According to r2SCAN meta-GGA, a substitutional copper impurity at the cobalt site in A15 V₃Co (on 1 of 8 sublattice sites) has a density of states within about 0.4 eV of the Fermi level of 1.028 states/eV per atom.

At the GGA-PBEsol level, Mn substituting for Ni (site 3 of 3) in WNi7 (P-6m2) (1 in 21) shows a substitution energy of 0.21 eV.

According to r2SCAN meta-GGA, MgYCu (P-62m) has an elastic constant C33 of 77.10 GPa, an elastic constant C44 of 36.44 GPa, a Poisson's ratio (Hill average) of 0.339, a longitudinal speed of sound in a polycrystal of 4.519 km/s, a transverse speed of sound in a polycrystal of 2.229 km/s and an elastic Debye temperature of 268.7 K.

According to optPBE-vdW, N substituting for P in LiMnPO5 (P-1) (1 in 4) (remark: doubtful: it includes the strain energy of another functional's geometry) has a substitution energy of 9.54 eV.

According to r2SCAN meta-GGA, a neutral copper interstitial in Mg₃CdZn₄S₈ (Cm) (32-atom supercell) has a largest shift of a host atom of 0.129 Å.

According to GGA-PBEsol, a substitutional lithium impurity at the silver site (site 6 of 6) in Ag₁₁CuSn₃Sb (Pmm2) (on 1 of 22 sublattice sites) has a density of states within about 0.4 eV of the Fermi level of 0.259 states/eV per atom.

According to HSE06 hybrid DFT, Si substituting for Al in TiRuRhAl (F-43m) (1 in 8) has a substitution energy of 0.68 eV.

At the WC level, the (110) surface of MgPd2Sb (Fm-3m) (9.1 Å film) shows a work function of 4.37 eV.

At the DFT-LDA level, Nb₂Au (Fmmm) shows a density of states within about 0.4 eV of the Fermi level of 0.677 states/eV per atom.

According to HISS, Cd₂SnSiP₄ (100) (I-4) (film thickness 11.5 Å) has an ionization energy of 5.59 eV.

According to sX-LDA, Mg₂Si (100) (P4/nmm) (film thickness 6.2 Å) (remark: doubtful: it includes the strain energy of another functional's geometry) has a surface energy of 0.95 J/m².

According to r2SCAN meta-GGA, a substitutional zirconium impurity at the scandium site (site 3 of 3) in Y₂Sc₃In₂N₇ (R3m) (on 1 of 9 sublattice sites) (remark: doubtful) has a substitution energy of 0.23 eV.

According to HSE06 hybrid DFT, a neutral helium interstitial in K₃CaHP₂O₈ (C2/m) (pure-element reservoirs, 30-atom supercell) has a formation energy of 0.33 eV.

According to r2SCAN meta-GGA, a substitutional gallium impurity at the cadmium site in chalcopyrite CdSiAs₂ (on 1 of 10 sublattice sites) has a substitution energy of 0.92 eV.

At the r2SCAN meta-GGA level, a substitutional scandium impurity at the molybdenum site in Ba₂MoCrO₆ (Fm-3m) (on 1 of 4 sublattice sites) shows a lattice constant a of 8.021 Å, a mean distance from the doped site to its 6 nearest neighbours of 2.089 Å and a change in volume per atom of 1.140 %.

At the r2SCAN meta-GGA level, Si4Sn3Ge (P-43m) shows a lattice constant a of 5.899 Å.